The reaction N(g) → N(surface) on N/Rh(111) with 5.4 N atoms nm⁻² adsorbed on the originally clean surface (0.75 nm² surface cell) was studied in r2SCAN+rVV10 (remark: this method missed its lab check; r2SCAN+rVV10's magnetism here may be an artefact), where its average reaction energy from zero to this coverage equals -5.24 eV.